Calculated properties

Calculations on La1 Ni4 Sn1 (010) in Cmmm (terminated by Ni over 2 Ni and, on the other side, terminated by LaSn over Ni) with DFT-r2SCAN yield an average surface energy of 1.34 J m⁻² and a half the trace of the mean surface stress tensor (tensile positive) of 1.5 N/m. With DFT-r2SCAN, we obtain for the (110) surface of Nb5Ge in Cmmm (ending in Ge over Nb and, on the other side, ending in Nb over Nb and Nb) an average surface energy of 2.28 J m⁻² and a half the trace of the mean surface stress tensor (tensile positive) of 3.2 N/m. Calculations on the (110) surface of TiSn7O16 in Immm (ending in 4 O over TiSn3 and, on the other side, ending in 4 O over 4 Sn) with DFT-r2SCAN yield an average surface energy of 1.37 J m⁻² and a half the trace of the mean surface stress tensor (tensile positive) of 1.6 N/m. With DFT-r2SCAN, we obtain for Al1 Ni1 Y1 (11-21) in P-62m (terminated by 2 Ni over 2 Y and, on the other side, terminated by Al over Ni) an average surface energy of 1.40 J m⁻² and a half the trace of the mean surface stress tensor (tensile positive) of 1.1 N/m.